Simulation summary

We ran LAK on r2SCAN geometries on an O atom (bonded to 1 In, 1 Ga and 1 Zn at 1.88 to 2.30 Å) in low-density amorphous InGaZnO$_4$ (4.75 g/cm³) (quenched structure 8, no defects) (remark: such values missed their lab check; a learned potential made the glass) and found that its quadrupole coupling C_Q of ¹⁷O is 4.82 MHz.